At the DFT-PBE level, Sn3Ge5 (P3m1) (at 1 GPa) shows a unit-cell edge length a of 4.258 Å, a cell length c of 14.20 Å, a mass density of 5.358 g/cm^3, an avg. NN distance r_NN of 2.581 Å, a shortest Ge–X distance (X in the first shell) of 2.487 Å and a maximum distance from Ge to its first-shell neighbors of 2.679 Å.

At the MACE-MPA-0 (machine-learned potential) level, PbTi2HfO6 (P4/mmm) shows a volume of 12 Å^3/atom.